Computed values

With SevenNet-0 (machine-learned potential), we obtain for rhombohedral Mo$_{2}$Tl$_{2}$BaO$_{8}$ (space group R-3m) an elastic constant C11 of 26.44 GPa, an elastic constant C12 of 28.65 GPa, an elastic constant C13 of 18.81 GPa, an elastic constant C33 of 55.36 GPa and an elastic constant C44 of 4.10 GPa.
Calculations on CoPdCuSn (space group P3m1) with MACE-MPA-0 (machine-learned potential) yield an elastic constant C11 of 94.12 GPa, an elastic constant C12 of 108.1 GPa, an elastic constant C13 of 68.98 GPa, an elastic constant C33 of 125.8 GPa and an elastic constant C44 of 27.77 GPa.
Calculations on tetragonal selenium dioxide (space group P4$_{1}$2$_{1}$2) with PBEsol (remark: doubtful: the cell is unstable against strain in DFT) yield an elastic constant C11 of -462.3 GPa, an elastic constant C12 of 513.6 GPa, an elastic constant C13 of 14.13 GPa, an elastic constant C33 of 73.29 GPa and an elastic constant C44 of 21.77 GPa.
Calculations on cubic AlLiCs$_{2}$H$_{6}$ (space group Fm-3m) with r²SCAN yield an elastic constant C11 of 22.70 GPa, an elastic constant C12 of 29.45 GPa and an elastic constant C44 of 29.69 GPa.